Calculated properties

Within PBE+U, rhombohedral BaFe2TiO6 in R-3c, #167 is found to have a calculated lowest unoccupied minus highest occupied band energy on the Brillouin-zone sampling grid (can exceed the band gap, 0 if smaller than 0.1 eV) of 2.71 eV.
Y10FeIn3 in P63/mmc was studied in PBE, where its calculated lowest unoccupied minus highest occupied band energy on the Brillouin-zone sampling grid (can exceed the band gap, 0 if smaller than 0.1 eV) equals 0.00 eV.
trigonal BaFe2Ge2O8 in P-3c1, #165 was studied in r2SCAN, where its calculated lowest unoccupied minus highest occupied band energy on the Brillouin-zone sampling grid (can exceed the band gap, 0 if smaller than 0.1 eV) equals 2.65 eV.
monoclinic CaTb3Mn4O12 in Pm, #6 was studied in r2SCAN (remark: 4f levels left out), where its calculated lowest unoccupied minus highest occupied band energy on the Brillouin-zone sampling grid (can exceed the band gap, 0 if smaller than 0.1 eV) equals 0.00 eV.
Rb2Ca2FeO4 in C2/m was studied in PBE+U, where its calculated lowest unoccupied minus highest occupied band energy on the Brillouin-zone sampling grid (can exceed the band gap, 0 if smaller than 0.1 eV) equals 1.29 eV.
Within PBE+U, hexagonal EuRu6Ga3Ge in P-6m2, #187 is found to have a calculated lowest unoccupied minus highest occupied band energy on the Brillouin-zone sampling grid (can exceed the band gap, 0 if smaller than 0.1 eV) of 0.00 eV.
Within r2SCAN, orthorhombic CaVOF4 in Fdd2, #43 is found to have a calculated lowest unoccupied minus highest occupied band energy on the Brillouin-zone sampling grid (can exceed the band gap, 0 if smaller than 0.1 eV) of 1.40 eV.
SrSb2Cr2O8 in R-3 was studied in PBE+U, where its calculated lowest unoccupied minus highest occupied band energy on the Brillouin-zone sampling grid (can exceed the band gap, 0 if smaller than 0.1 eV) equals 0.87 eV.
Within PBE, orthorhombic Nb3Mn2Al13 in Cmmm, #65 is found to have a calculated lowest unoccupied minus highest occupied band energy on the Brillouin-zone sampling grid (can exceed the band gap, 0 if smaller than 0.1 eV) of 0.00 eV.
Within PBE, orthorhombic Fe5Ir7B3 in Pmma, #51 is found to have a calculated lowest unoccupied minus highest occupied band energy on the Brillouin-zone sampling grid (can exceed the band gap, 0 if smaller than 0.1 eV) of 0.00 eV.
Within PBE+U, monoclinic CuMnP2O7 in P21, #4 is found to have a calculated lowest unoccupied minus highest occupied band energy on the Brillouin-zone sampling grid (can exceed the band gap, 0 if smaller than 0.1 eV) of 0.30 eV.
Within PBE+U, triclinic KS2VO7 in P1, #1 is found to have a calculated lowest unoccupied minus highest occupied band energy on the Brillouin-zone sampling grid (can exceed the band gap, 0 if smaller than 0.1 eV) of 1.82 eV.
orthorhombic Tb2MnSb2 in Cmcm, #63 was studied in PBE (remark: 4f levels left out), where its calculated lowest unoccupied minus highest occupied band energy on the Brillouin-zone sampling grid (can exceed the band gap, 0 if smaller than 0.1 eV) equals 0.00 eV.
Within PBE+U, tetragonal Eu2MnGe2O7 in P-421m, #113 is found to have a calculated lowest unoccupied minus highest occupied band energy on the Brillouin-zone sampling grid (can exceed the band gap, 0 if smaller than 0.1 eV) of 0.66 eV.
Within r2SCAN, La4MnFeO8 in Cmmm is found to have a calculated lowest unoccupied minus highest occupied band energy on the Brillouin-zone sampling grid (can exceed the band gap, 0 if smaller than 0.1 eV) of 0.00 eV.
orthorhombic Rb4MnPd3F12 in Cmmm, #65 was studied in PBE+U, where its calculated lowest unoccupied minus highest occupied band energy on the Brillouin-zone sampling grid (can exceed the band gap, 0 if smaller than 0.1 eV) equals 0.00 eV.
Within r2SCAN, rhombohedral CdCo2B2O7 in R3c, #161 is found to have a calculated lowest unoccupied minus highest occupied band energy on the Brillouin-zone sampling grid (can exceed the band gap, 0 if smaller than 0.1 eV) of 0.00 eV.
rhombohedral BaMn2V2O8 in R-3, #148 was studied in PBE+U, where its calculated lowest unoccupied minus highest occupied band energy on the Brillouin-zone sampling grid (can exceed the band gap, 0 if smaller than 0.1 eV) equals 2.68 eV.
CsNiBF6 in Imma was studied in r2SCAN, where its calculated lowest unoccupied minus highest occupied band energy on the Brillouin-zone sampling grid (can exceed the band gap, 0 if smaller than 0.1 eV) equals 3.14 eV.
Within r2SCAN, monoclinic Sm2VFeO6 in P21/c, #14 (remark: 4f levels left out) is found to have a calculated lowest unoccupied minus highest occupied band energy on the Brillouin-zone sampling grid (can exceed the band gap, 0 if smaller than 0.1 eV) of 0.18 eV.
Within r2SCAN, orthorhombic Na2CrFeO4 in Imma, #74 is found to have a calculated lowest unoccupied minus highest occupied band energy on the Brillouin-zone sampling grid (can exceed the band gap, 0 if smaller than 0.1 eV) of 1.19 eV.
CrAl3O6 in R3 was studied in PBE+U, where its calculated lowest unoccupied minus highest occupied band energy on the Brillouin-zone sampling grid (can exceed the band gap, 0 if smaller than 0.1 eV) equals 4.02 eV.
cubic LaNiIn3 in Pm-3m, #221 was studied in PBE, where its calculated lowest unoccupied minus highest occupied band energy on the Brillouin-zone sampling grid (can exceed the band gap, 0 if smaller than 0.1 eV) equals 0.00 eV.
Within PBE+U, BiCrTiO5 in C2/m is found to have a calculated lowest unoccupied minus highest occupied band energy on the Brillouin-zone sampling grid (can exceed the band gap, 0 if smaller than 0.1 eV) of 2.04 eV.
GdGaBi2 in I-42d was studied in PBE+U, where its calculated lowest unoccupied minus highest occupied band energy on the Brillouin-zone sampling grid (can exceed the band gap, 0 if smaller than 0.1 eV) equals 0.00 eV.
triclinic LiMn8O16 in P1, #1 was studied in r2SCAN, where its calculated lowest unoccupied minus highest occupied band energy on the Brillouin-zone sampling grid (can exceed the band gap, 0 if smaller than 0.1 eV) equals 0.00 eV.
Within r2SCAN, monoclinic Cs4K2Mn2O5 in C2/m, #12 is found to have a calculated lowest unoccupied minus highest occupied band energy on the Brillouin-zone sampling grid (can exceed the band gap, 0 if smaller than 0.1 eV) of 0.72 eV.
orthorhombic BaCa2V2O7 in Cmcm, #63 was studied in PBE+U, where its calculated lowest unoccupied minus highest occupied band energy on the Brillouin-zone sampling grid (can exceed the band gap, 0 if smaller than 0.1 eV) equals 1.24 eV.
Within PBE+U, rhombohedral BaNi2P2O8 in R-3, #148 is found to have a calculated lowest unoccupied minus highest occupied band energy on the Brillouin-zone sampling grid (can exceed the band gap, 0 if smaller than 0.1 eV) of 4.48 eV.